La-doped wurtzite Ga$_{0.75}$Sc$_{0.25}$N with La on 16.7% of cation sites (relaxed lattice parameters and positions (zero stress), one Ga$_{28}$Sc$_{12}$La$_8$N$_{48}$ SQS, no configurational averaging) was studied in DFT-r2SCAN (remark: not checked against measurements), where its thickness-mode electromechanical coupling coefficient kt² equals 7.5 %.